First-principles data

PBEsol predicts that CoIn₈ (P-62m, no. 189) ((0001) plane strained biaxially by +1.5%, remaining dimensions unchanged) (remark: doubtful) has an elastic strain energy of 3.763 meV/atom. EAM (force field) predicts that Mo₂Co (I4/mcm, no. 140) (-2.25% strain along the [110] axis, no transverse cell relaxation) has an elastic strain energy of 10.67 meV/atom and a uniaxial stress (tension positive) of -10.78 GPa. rVV10 gives WMo₂S₂Se₂Te₂ (P3m1, no. 156) ((0001) plane strained biaxially by -3%, remaining dimensions unchanged) an elastic strain energy of 27.59 meV/atom and an avg. in-plane stress (+ = tension) of -6.805 GPa. SevenNet-0 (machine-learned potential) gives CaSb₂RuO₆ (R3, no. 146) (-1.5% uniaxial strain parallel to [0001]) an elastic strain energy of 0.372 meV/atom and a uniaxial stress (tension positive) of -0.544 GPa.